{"compound": "CsGa(SeO₄)₂", "space_group": "P-3", "method": "r²SCAN shifted to the HSE06 gap", "n(E ⊥ c) at 589 nm": 1.70, "index of refraction for c-polarized light (589 nm)": 1.69}
{"compound": "Na₂PtS₂", "space_group": "Cmc2₁", "method": "DFT (r2SCAN)", "stiffness matrix element C44 [GPa]": 22.2, "stiffness matrix element C55 [GPa]": 10.1, "stiffness matrix element C66 [GPa]": 16.6}
{"compound": "CsLiMnCl₆", "space_group": "P312", "method": "r²SCAN+U+rVV10", "ΔE_hull [meV atom⁻¹]": 72, "calculated density [g cm⁻³]": 2.59}
{"compound": "AgIn2AsSe2", "space_group": "I-4m2", "method": "HSE06 + spin-orbit coupling", "electron effective mass along the lightest direction [m0]": 0.064, "conduction-band effective mass along the heaviest axis [m0]": 0.078, "electron DOS effective mass [m0]": 0.062, "N_C (300 K) [per cm³]": 3.9e+17, "effective mass of a hole (m*_h) [m0]": 0.60, "smallest principal hole effective mass [m0]": 0.53}
{"compound": "U₂Am₃O₁₀", "space_group": "C2/m", "method": "hybrid DFT (HSE06)", "calculated bandgap [eV]": 0.09}
{"compound": "CuPd₂F₆", "space_group": "C2/c", "method": "r²SCAN+rVV10 shifted to the HSE06 gap", "refractive index at 589 nm for light polarized along b": 1.93, "refractive index n at 12° from [100] (λ = 589 nm)": 1.99, "refractive index n for 589 nm light polarised at 32° to the c axis": 2.12}
{"compound": "U2Co2Al", "space_group": "P4/mbm", "method": "DFT (r2SCAN)", "imaginary part of the interband dielectric function at 3 eV": 19, "imaginary part of the interband dielectric function at 5 eV": 11}
{"compound": "LiMoO₂", "space_group": "R-3m", "method": "r²SCAN+U", "stiffness matrix element C11 [GPa]": 159, "stiffness matrix element C12 [GPa]": 82.5, "stiffness matrix element C13 [GPa]": 61.1, "stiffness matrix element C33 [GPa]": 182, "stiffness matrix element C44 [GPa]": 37.1, "stiffness matrix element C14 [GPa]": -19.7}
{"compound": "Ba2La3Te6", "space_group": "C2/m", "method": "r²SCAN+rVV10", "Ba 5p orbital occupancy per atom": 6.0, "occupied Ba 5p band center relative to the Fermi level [eV]": -14.60, "La 5d orbital occupancy per atom": 1.9, "La 4f orbital occupancy per atom": 0.2, "occupied La 4f band center relative to the Fermi level [eV]": -2.75, "Te 5s orbital occupancy per atom": 1.7}
{"compound": "Sr₃Th₂PaP₆", "space_group": "C2/m", "method": "r²SCAN+rVV10", "atomic volume [Å³/atom]": 26.6}
{"compound": "sodium tricyanomelaminate trihydrate (C₆H₆N₉Na₃O₃)", "space_group": "P-62c", "method": "r²SCAN+rVV10", "shear modulus of elasticity [GPa]": 14.9, "modulus of elasticity [GPa]": 38.7, "negative ratio of transverse to axial strain": 0.29, "calculated density [g cm⁻³]": 1.86, "bulk modulus under hydrostatic loading [GPa]": 29.0, "A^U": 2.4}
{"compound": "Na₂Mg₃(SO₄)₃(OH)₂·4H₂O", "space_group": "Cmc2₁", "method": "DFT (r2SCAN)", "electron effective mass along [010] [m0]": 0.55, "electron effective mass along a [m0]": 0.55, "m_e* along c [m0]": 0.56}